Simulation summary

Formula	Symmetry	Method	Hole density-of-states effective mass (HSE06) [mₑ]
B4 zinc monoxide	-	HSE06 with spin-orbit coupling where it matters, at 300 K	2.36
Ca3AsBr3	Pm-3m	HSE06 with spin-orbit coupling where it matters, at 300 K	0.77
zinc-blende indium monophosphide	-	HSE06 with spin-orbit coupling where it matters, at 300 K	0.88
zinc-blende beryllium telluride	-	HSE06 with spin-orbit coupling where it matters, at 300 K	0.64
Ca₄As₂S	I-42d	HSE06 with spin-orbit coupling where it matters, at 300 K	0.48
MgCd₂S₃	Cmc2₁	HSE06 with spin-orbit coupling where it matters, at 300 K	1.87
calcium zinc oxysulfide	P6₃mc	HSE06 with spin-orbit coupling where it matters, at 300 K	1.12